Computed values

[PBEsol+D3(BJ)] Sn2SiGeO8 [P1] (remark: doubtful: it includes the strain energy of another functional's geometry): alloy formation enthalpy from the Pc parent compounds SnSiO₄ and SnGeO₄ = 3.357 meV/atom